Calculated properties

Q: What does BEEF-vdW on rev-vdW-DF2 geometries give for an ordered monolayer of the phosphonic acid C18H39O3P (R-PO(OH)2 → RPO3* + H2, R = octadecyl) on bare Ag(111) (4.63 molecules per nm², 1 per cell) (remark: not checked against measurements)?
A: The ΔE_rxn per molecule (vs uncoated surface + gas, negative if favourable) is -0.26 eV and the substrate workfunction (WF) before SAM deposition is 4.64 eV.

Task: estimate the CCSD(T) with a fixed core hole on r2SCAN+rVV10 geometries result for a C atom (bonded to 2 H and 2 C; C-C 1.50 to 1.52 Å) of gaseous butanal (single molecule in vacuum).
Answer: C 1s binding energy shift relative to C bonded to 4 H in gas-phase CH4 0.25 eV